ZrNi4In [F-43m], Cd-for-In substitution, substituted fraction x = 1/4 / mBEEF (remark: doubtful: it includes the strain energy of another functional's geometry) / energy of substitution 0.32 eV
BeHg3Se2Te2 [Pmm2], Br-for-Se substitution (next to 4 Hg), substituted fraction x = 1/8 / GAM / energy of substitution -0.35 eV
HfTiZn2 [P4/mmm], W-for-Ti substitution, substituted fraction x = 1/8 / MS1 (remark: doubtful: it includes the strain energy of another functional's geometry) / energy of substitution 1.91 eV
Sc3Ni2In4 [P-6], Ga-for-In substitution (11-fold site), substituted fraction x = 1/12 / optPBE-vdW (remark: doubtful: it includes the strain energy of another functional's geometry) / energy of substitution -0.39 eV
Y2Sc2BBr5 [C2/m], Se-for-Br substitution (next to 3 Sc and 1 Y), substituted fraction x = 1/15 / PET-OMAD-S (machine-learned potential) / energy of substitution -0.07 eV
Bi2Sb2Ga2Te9, Sn-for-Sb substitution in a sheet, substituted fraction x = 1/4 / SCAN+rVV10 (remark: doubtful: it includes the strain energy of another functional's geometry) / energy of substitution 0.00 eV
LiSr3Be3B3O9F4 [R3m], S-for-F substitution (3-fold site), substituted fraction x = 1/8 / DFT-PBEsol / energy of substitution 6.89 eV
YPd3Al2 [P6_3/mmc], Zn-for-Pd substitution (4-fold site), substituted fraction x = 1/24 / DFT-r2SCAN / energy of substitution 1.40 eV
Ba5SnGe2 [Fmmm], Rb-for-Ba substitution (14-fold site), substituted fraction x = 1/20 / DFT-PBEsol / energy of substitution 0.79 eV
Pt2CuAl [P4/mmm], Ag-for-Al substitution, substituted fraction x = 1/8 / rev-vdW-DF2 (remark: doubtful: it includes the strain energy of another functional's geometry) / energy of substitution 2.50 eV
orthorhombic lanthanum gallium oxide [Pnma], Al-for-Ga substitution, substituted fraction x = 1/8 / DFT-PBEsol / energy of substitution -3.02 eV
Hf2S3Se [P3m1], As substituting for S (site 1 of 3), 1 in 12 / r2SCAN+D3(BJ) / energy of substitution 3.06 eV
Sc5Se4S [I4/m], Te-for-Se substitution, substituted fraction x = 1/12 / DFT (LDA) (remark: doubtful: it includes the strain energy of another functional's geometry) / energy of substitution 1.31 eV
Ta2PdS6 [C2/m], Cl-for-S substitution (site 2 of 3), substituted fraction x = 1/18 / r2SCAN+D3(BJ) / energy of substitution -0.01 eV
Pd5Zn2Si [Pbam], In-for-Zn substitution, substituted fraction x = 1/8 / DFT-PBEsol / energy of substitution 0.25 eV
MnGaGe [P4/nmm], Rh-for-Mn substitution, substituted fraction x = 1/8 / PET-OMat-S (machine-learned potential) / energy of substitution -0.59 eV
VMoSb4 [Cm], As-for-Sb substitution (next to 2 Mo, 3 Sb and 1 V), substituted fraction x = 1/24 / N12 / energy of substitution -0.35 eV
MgZn5S3Se3 [Cm], Al-for-Zn substitution (site 4 of 5), substituted fraction x = 1/15 / r2SCAN-L (remark: doubtful: it includes the strain energy of another functional's geometry) / energy of substitution 1.22 eV
Ti2GaC MAX phase [P63/mmc], Bi substituting for Ti, 1 in 16 / PET-MAD-S 1.6 (machine-learned potential) / energy of substitution 5.19 eV
SrSi2-type barium silicide, Sr-for-Ba substitution, substituted fraction x = 1/16 / BEEF-vdW (remark: doubtful: it includes the strain energy of another functional's geometry) / energy of substitution 0.07 eV
Cu2ZnSnS3Se [P1], O-for-S substitution (site 2 of 3), substituted fraction x = 1/12 / DFT-PBEsol / energy of substitution -0.42 eV
NbPt3 [P21/m], Bi substituting for Nb (site 2 of 2), 1 in 8 / DFT-PBEsol / energy of substitution 2.97 eV
AlB2-type yttrium diboride, Ir-for-Y substitution, substituted fraction x = 1/8 / r2SCAN+rVV10 / energy of substitution 1.69 eV
InAsS4 [I-4], Zn-for-In substitution, substituted fraction x = 1/5 / SevenNet-l3i5 (machine-learned potential) / energy of substitution 0.60 eV